Computed values

We ran r2SCAN+rVV10 on the band of the symmetric C-H stretch of CH3 bonded to C (one mode per cell) at the reacting site after the step Si-H* + Hf(NEtMe)4 → Si-NEtMe* + HfH(NEtMe)3 on H-passivated Si(100)-2×1 surface made up of H–Si–Si–H dimers (A_cell = 1.2 nm²) (remark: not checked against measurements; the product may have lower forms) and found that its infrared band strength per cell for out-of-plane polarisation is 5.7 km/mol. When the band of the Si-O stretch of O bonded to Si and Zr (one mode per cell) at the reacting site before the step Zr-O-H* + HfCl4 → Zr-O-HfCl3* + HCl (earlier: ZrCl4 binds at O-H and loses Cl as HCl, then H2O replaces the grafted group's Cl with OH, releasing HCl (three times)) on hydroxylated α-cristobalite SiO2(101) (single silanols, 4.9 OH/nm²) (A_cell = 1.6 nm²) is calculated with rev-vdW-DF2 (remark: not checked against measurements), the infrared band strength per cell for out-of-plane polarisation is 490 km/mol. We ran PBEsol on the band of the N-H stretch of hydrogen-bonded NH bonded to two Si (2 modes per cell) on amorphous Si3N4 with 4.3 F and 4.3 NH per nm² (1.2 nm² cell) (remark: not checked against measurements; one small patch, and a learned potential made the glass) and found that its infrared band strength per cell for out-of-plane polarisation is 29 km/mol. When the band of the rock of CH3 bonded to three Ru (the lower in wavenumber of 2 such; one mode per cell) at the reacting site before the step Me* + H* → CH4 (earlier: CH4 dissociates at a bond to H) on bare Ru(0001) surface (A_cell = 1.0 nm²) is calculated with PBEsol (remark: not checked against measurements), the infrared band strength per cell for out-of-plane polarisation is 0.4 km/mol. We ran PBEsol on the band of the rock of CH3 bonded to N (mixed with the antisymmetric N-C stretch of CH3 bonded to N; the 4th highest in wavenumber of 4 such; one mode per cell) at the reacting site before the step O-H* + O-SiMe2(NMe2)* → (O)2SiMe2* + HNMe2 (earlier: SiMe2(NMe2)2 binds at O-H and loses NMe2 as HNMe2) on amorphous InGaZnO4 with a surface OH density of 6.9 nm⁻² (A_cell = 1.2 nm²) (remark: not checked against measurements; one small patch, and a learned potential made the glass) and found that its infrared band strength per cell for out-of-plane polarisation is 1.9 km/mol.